{"compound": "PtTe2", "space_group": "P-3m1", "method": "SCAN", "near-Fermi-level density of states (DOS, window half-width ≈ 0.2 eV) [states/eV per atom]": 0.395, "mean carrier speed at the Fermi energy [10⁵ m/s]": 5.642}
{"compound": "RuScTi", "space_group": "P-62m", "method": "PET-OMat-S (machine-learned potential)", "volume [Å³ per atom]": 18.0}
{"compound": "Co2Sb3", "space_group": "R-3c", "method": "PET-OMat-S (machine-learned potential)", "bulk modulus B [GPa]": 97}
{"compound": "BaCl2HgO2Pb", "space_group": "Cm", "method": "LDA", "remark": "doubtful: it includes the strain energy of another functional's geometry", "enthalpy of formation [eV per atom]": -1.76}
{"compound": "Cd4MgSSe4", "space_group": "R3m", "method": "PBEsol", "enthalpy of formation [eV per atom]": -0.70}
{"compound": "Co8Cr", "space_group": "I4/mmm", "method": "MEAM (force field)", "bulk modulus B [GPa]": 195}
{"compound": "B2GeMnO6", "space_group": "R-3", "system": "spins alternating (10-10) planes", "method": "PBEsol", "volume [Å³ per atom]": 9.1}
{"compound": "Ru3ZnZr8", "space_group": "P4/mmm", "method": "PBEsol", "length of lattice vector a [Å]": 3.256, "lattice parameter c [Å]": 21.25, "density ρ [g/cm3]": 8.094, "mean NN distance [Å]": 2.822}